{"compound": "Sb3InS3Se3", "space_group": "R3m, no. 160", "method": "PET-OMAD-S+D3(BJ) (machine-learned potential)", "ΔHf [eV atom⁻¹]": -0.37}